According to transition-state theory on rev-vdW-DF2//r2SCAN+rVV10, the reaction CoCp(CO)2 → Co(CO)2* + C5H5* (CoCp(CO)2 = dicarbonyl(cyclopentadienyl)cobalt) on amorphous HfO2 with 6.7 OH per nm² (1.19 nm² cell, gas at 10 Pa) (remark: this method missed its lab check on sticking probabilities; a lower path may exist; one patch of a glass that a learned potential made; the product can fall back, so it assumes a further step that takes 1 s; the saddle may be that of another motion; with estimated vibrations) has a base-10 logarithm of the per-site net rate in s⁻¹ at 150 °C, assuming no competing reactions of -23.0, a base-10 logarithm of the per-site net rate in s⁻¹ at 250 °C, assuming no competing reactions of -21.3, a base-10 logarithm of the per-site net rate in s⁻¹ at 350 °C, assuming no competing reactions of -20.1 and a base-10 logarithm of the per-site net rate in s⁻¹ at 450 °C, assuming no competing reactions of -19.2.